First-principles data

compound, system, theory, remark, result
"NiSi(010) without adsorbates, in the Pnma convention that takes b as the shortest axis", "reaction [C6H5N]H* + Ru(EtCp)2 → [C6H5N]Ru(EtCp)* + EtCpH (Ru(EtCp)2 = bis(ethylcyclopentadienyl)ruthenium) at a full inhibitor layer of aniline (bound by aniline → C6H6N* + H*; 2.7 per nm²), less one molecule per cell,, 1.13 nm² surface unit cell, gas-phase pressure of 10 Pa", transition-state theory on rev-vdW-DF2//r2SCAN+rVV10, "not checked against measurements; crowded by its periodic images; from a constrained structure, not a true saddle; the final products' energy is unknown; the slab has a lower form; with estimated vibrations", "log10(net TOF / s⁻¹) at 150 °C, without competing reactions -35.4; log10(net TOF / s⁻¹) at 250 °C, without competing reactions -28.9; log10(net TOF / s⁻¹) at 350 °C, without competing reactions -24.5"
bare iridium(111), "reaction MoO2Cl2 → MoO2Cl* + Cl* at a full inhibitor layer of aniline (bound by aniline → aniline*; 1.3 per nm²), less one molecule per cell,, 1.59 nm² surface unit cell, gas-phase pressure of 10 Pa", transition-state theory on r2SCAN+rVV10, "not checked against measurements; an unconfirmed saddle; the product can fall back, so it assumes a further step that takes 1 s; with estimated vibrations", "log10(net TOF / s⁻¹) at 250 °C, without competing reactions 2.6; log10(net TOF / s⁻¹) at 400 °C, without competing reactions 2.2; log10(net TOF / s⁻¹) at 550 °C, without competing reactions 1.9"
w-CoO(0001) with a bridging OH density of 5.7 × 10¹⁴ cm⁻² (Co native oxide model), "reaction Mo(cht)(CO)3 → C10H7MoO3* + H* (by C-H scission, and then H2O leaves to the gas, taking the surface's OH with it; Mo(cht)(CO)3 = tricarbonyl(cycloheptatriene)molybdenum), 1.40 nm² surface unit cell, gas-phase pressure of 10 Pa", transition-state theory on r2SCAN+rVV10, this method missed its lab check on sticking probabilities; a lower path may exist; an upper limit; includes a rearrangement of the surface; the adsorbed molecule has a nearly broken bond, "log10(net TOF / s⁻¹) at 150 °C, without competing reactions -5.0; log10(net TOF / s⁻¹) at 250 °C, without competing reactions -3.1; log10(net TOF / s⁻¹) at 350 °C, without competing reactions -2.7; log10(net TOF / s⁻¹) at 450 °C, without competing reactions -2.5"
bare copper(100), "reaction Ru(EtCp)2 → C14H17Ru* + H* (by C-H scission; Ru(EtCp)2 = bis(ethylcyclopentadienyl)ruthenium) at a full inhibitor layer of aniline (bound by aniline → C6H6N* + ½ H2; 3.9 per nm²), 1.01 nm² surface unit cell, gas-phase pressure of 10 Pa", transition-state theory on rev-vdW-DF2//r2SCAN+rVV10, not checked against measurements; assumes that the H is carried off; crowded by its periodic images; with estimated vibrations, "log10(net TOF / s⁻¹) at 150 °C, without competing reactions -25.2; log10(net TOF / s⁻¹) at 250 °C, without competing reactions -20.6; log10(net TOF / s⁻¹) at 350 °C, without competing reactions -17.4"
bare W(110), "reaction Mo(cht)(CO)3 → C10H7MoO3* + H* (by C-H scission; Mo(cht)(CO)3 = tricarbonyl(cycloheptatriene)molybdenum) at a full inhibitor layer of butanal (bound by butanal → C4H7O* + ½ H2; 4.0 per nm²), 1.48 nm² cell, gas at 10 Pa", transition-state theory on rev-vdW-DF2//r2SCAN+rVV10, "not checked against measurements; a product has no bond to the surface, and might desorb; with estimated vibrations", "log10(net TOF / s⁻¹) at 150 °C, without competing reactions -28.8; log10(net TOF / s⁻¹) at 250 °C, without competing reactions -24.2; log10(net TOF / s⁻¹) at 350 °C, without competing reactions -21.0"
amorphous SiO2 with 4.1 OH per nm², "reaction O-[C10H23Si]* + MoCl5 → O-MoCl4* + [C10H23Si]Cl at a full inhibitor layer of (dimethylamino)dimethyl(octyl)silane (bound by SiMe2(nOct)(NMe2) + H* → SiC10H23* + C2H7N; 2.8 per nm²), 1.45 nm² cell, gas at 10 Pa", transition-state theory on rev-vdW-DF2//r2SCAN+rVV10, not checked against measurements; one patch of a glass that a learned potential made; the slab has a lower form; with estimated vibrations, "log10(net TOF / s⁻¹) at 250 °C, without competing reactions -18.3; log10(net TOF / s⁻¹) at 400 °C, without competing reactions -14.4; log10(net TOF / s⁻¹) at 550 °C, without competing reactions -11.8"
amorphous WO3 with 4.1 OH per nm² (a model of tungsten's native oxide), "reaction O-H* + Mo(MeCp)(CO)2(NO) → O-Mo(CO)2(NO)* + MeCpH (Mo(MeCp)(CO)2(NO) = dicarbonyl(methylcyclopentadienyl)(nitrosyl)molybdenum), 1.46 nm² cell, gas at 10 Pa", transition-state theory on r2SCAN+rVV10, this method missed its lab check on sticking probabilities; a lower path may exist; one patch of a glass that a learned potential made, "log10(net TOF / s⁻¹) at 150 °C, without competing reactions -1.5; log10(net TOF / s⁻¹) at 250 °C, without competing reactions -1.5; log10(net TOF / s⁻¹) at 350 °C, without competing reactions -1.5; log10(net TOF / s⁻¹) at 450 °C, without competing reactions -1.4"
NH₂/NH₃-terminated AlN(0001) (75%/25% of top-layer Al sites) after N-H* + MoOCl₄ → N-MoOCl₃* + HCl, "reaction MoOCl3* + H2 → MoHOCl2* + HCl, 1.00 nm² surface unit cell, gas-phase pressure of 10 Pa", transition-state theory on r2SCAN+rVV10, not checked against measurements; the polar slab has an unscreened field; the precursor's own reaction is doubtful, "log10(net TOF / s⁻¹) at 150 °C, without competing reactions -7.9; log10(net TOF / s⁻¹) at 250 °C, without competing reactions -5.8; log10(net TOF / s⁻¹) at 350 °C, without competing reactions -4.4; log10(net TOF / s⁻¹) at 450 °C, without competing reactions -3.4"
Mo(110) with a (2×1) overlayer of 0.5 ML O in threefold hollow sites, "reaction MoO2Cl2 → MoO2Cl* + Cl* at a full inhibitor layer of aniline (bound by aniline → C6H6N* + ½ H2; 3.9 per nm²), less one molecule per cell,, 1.82 nm² surface unit cell, gas-phase pressure of 10 Pa", transition-state theory on optB88-vdW//r2SCAN+rVV10, "not checked against measurements; a higher saddle may lie on the way; the inhibitors move aside, over an unknown barrier; the product can fall back, so it assumes a further step that takes 1 s; with estimated vibrations", "log10(net TOF / s⁻¹) at 250 °C, without competing reactions -7.4; log10(net TOF / s⁻¹) at 400 °C, without competing reactions -6.5; log10(net TOF / s⁻¹) at 550 °C, without competing reactions -7.9"
OH-terminated amorphous Al₂O₃ (7.2 OH nm⁻²), "reaction [C8H11O2Si]* + Mo(CO)6 → [C8H11O2Si]Mo(CO)5* + CO at a full inhibitor layer of trimethoxy(phenyl)silane (bound by SiPh(OMe)3 + H* → SiC8H11O2* + CH4O; 1.8 per nm²), less one molecule per cell,, 1.11 nm² surface unit cell, gas-phase pressure of 10 Pa", transition-state theory on HSE06-D3(BJ)//r2SCAN+rVV10, not checked against measurements; one patch of a glass that a learned potential made; the slab has a lower form; with estimated vibrations, "log10(net TOF / s⁻¹) at 150 °C, without competing reactions -9.8; log10(net TOF / s⁻¹) at 250 °C, without competing reactions -8.0; log10(net TOF / s⁻¹) at 350 °C, without competing reactions -6.8"
bare (100) face of TiN, "reaction [C6H5N]H* + TiBr4 → [C6H5N]TiBr3* + HBr at a full inhibitor layer of aniline (bound by aniline → C6H6N* + ½ H2; 4.5 per nm²), less one molecule per cell,, 1.78 nm² surface unit cell, gas-phase pressure of 10 Pa", transition-state theory on r2SCAN+rVV10, "not checked against measurements; from a constrained structure, not a true saddle; the top may be a constrained point on the way into the layer; with estimated vibrations", "log10(net TOF / s⁻¹) at 250 °C, without competing reactions -0.9; log10(net TOF / s⁻¹) at 400 °C, without competing reactions -0.9; log10(net TOF / s⁻¹) at 550 °C, without competing reactions -0.9"
bare Ru(0001), "reaction [C6H17N2Si]* + HfCp2Me2 → Me* + [C6H17N2Si]Hf(C5H5)2Me* (HfCp2Me2 = bis(cyclopentadienyl)dimethylhafnium) at a full inhibitor layer of bis(dimethylamino)dimethylsilane (bound by SiMe2(NMe2)2 → SiC6H17N2* + ½ H2; 1.9 per nm²), less one molecule per cell,, 1.57 nm² cell, gas at 10 Pa", transition-state theory on rev-vdW-DF2//r2SCAN+rVV10, "not checked against measurements; from a constrained structure, not a true saddle; the product can fall back, so it assumes a further step that takes 1 s; with estimated vibrations", "log10(net TOF / s⁻¹) at 150 °C, without competing reactions -18.5; log10(net TOF / s⁻¹) at 250 °C, without competing reactions -17.0; log10(net TOF / s⁻¹) at 350 °C, without competing reactions -16.6"
OH-terminated amorphous HfO₂ (6.7 OH nm⁻²), "reaction O-H* + LaCp3 → O-La(C5H5)2* + CpH (LaCp3 = tris(cyclopentadienyl)lanthanum) at a full inhibitor layer of (dimethylamino)trimethylsilane (bound by SiMe3(NMe2) + H* → SiC3H9* + C2H7N; 2.5 per nm²), 1.19 nm² surface unit cell, gas-phase pressure of 10 Pa", transition-state theory on ωB97M-V//r2SCAN+rVV10, not checked against measurements; one patch of a glass that a learned potential made; with estimated vibrations, "log10(net TOF / s⁻¹) at 150 °C, without competing reactions -13.1; log10(net TOF / s⁻¹) at 250 °C, without competing reactions -10.3; log10(net TOF / s⁻¹) at 350 °C, without competing reactions -9.0"
OH-terminated amorphous Ta₂O₅ (4.7 OH nm⁻²), "reaction O-H* + MoCl5 → O-MoCl4* + HCl at a full inhibitor layer of trimethoxy(propyl)silane (bound by Si(nPr)(OMe)3 + H* → SiC5H13O2* + CH4O; 1.6 per nm²), less one molecule per cell,, 1.27 nm² surface unit cell, gas-phase pressure of 10 Pa", transition-state theory on rev-vdW-DF2//r2SCAN+rVV10, not checked against measurements; one patch of a glass that a learned potential made; the slab has a lower form; with estimated vibrations, "log10(net TOF / s⁻¹) at 250 °C, without competing reactions 4.1; log10(net TOF / s⁻¹) at 400 °C, without competing reactions 4.1; log10(net TOF / s⁻¹) at 550 °C, without competing reactions 3.8"
bare rhodium(111), "reaction [C4H9S]* + MoO2Cl2 → Cl* + [C4H9S]MoO2Cl at a full inhibitor layer of butanethiol (bound by BuSH → C4H9S* + ½ H2; 7.0 per nm²), less one molecule per cell,, 0.99 nm² surface unit cell, gas-phase pressure of 10 Pa", transition-state theory on r2SCAN+rVV10, "not checked against measurements; from a constrained structure, not a true saddle; r2SCAN+rVV10's magnetism here may be an artefact; the reference layer relaxed to a lower form; the separated products may be too high; the top may be a constrained point on the way into the layer; with estimated vibrations", "log10(net TOF / s⁻¹) at 250 °C, without competing reactions -10.0; log10(net TOF / s⁻¹) at 400 °C, without competing reactions -7.7; log10(net TOF / s⁻¹) at 550 °C, without competing reactions -6.3"
bare Co(0001), "reaction Ru(chd)(CO)3 → C9H7O3Ru* + H* (by C-H scission; Ru(chd)(CO)3 = tricarbonyl(1,3-cyclohexadiene)ruthenium), 0.84 nm² cell, gas at 10 Pa", transition-state theory on optB88-vdW//r2SCAN+rVV10, r2SCAN+rVV10 missed its lab check on sticking probabilities; a higher saddle may lie on the way; a lower path may exist; assumes that the H is carried off; with estimated vibrations, "log10(net TOF / s⁻¹) at 150 °C, without competing reactions 4.2; log10(net TOF / s⁻¹) at 250 °C, without competing reactions 4.2; log10(net TOF / s⁻¹) at 350 °C, without competing reactions 4.1; log10(net TOF / s⁻¹) at 450 °C, without competing reactions 4.1"